Formula & Theory & Lattice constant a [Å] & measured \\
\hline
body-centered cubic molybdenum & r2SCAN+D4 & 3.144 & a = 3.15 Å (bcc, 298 K) \\